DFT results

When L12 Fe3Ga (uniaxial ε_[110] = +2%, ε⊥ = 0) is calculated with optB88-vdW+SOC, the computed bandgap is 0.0 eV. We ran optB88-vdW on SrCdF4 [I41/a, #88] and found that its computed bandgap is 4.4 eV.